When Sn2HgMgP4 (100) (I-4) is calculated with band alignment in G0W0 (on r2SCAN's bands), the ionisation energy by G0W0 is 6.22 eV and the electron affinity by G0W0 at the most stable face is 4.84 eV.